Computed values

rhombohedral BaTiO3, neutral barium vacancy defect (Vac_Ba), 35-atom cell, μ_i = μ_i(pure element) | DFT-PBE (remark: doubtful: it includes the strain energy of another functional's geometry) | defect formation energy: 8.49 eV
ordered CdS0.2Te0.8 (11-20) (R3m), thickness t = 6.9 Å | DFT-PBE | ionization energy: 5.39 eV
Ni2CuZn (Fm-3m) | DFT-PBEsol | energy of formation: -0.12 eV/atom
Zr2TaC3 (I4/mmm), (001) surface, 20.6 Å film | DFT-PBE | density of states within about 0.2 eV of the Fermi level: 0.224 states/eV per atom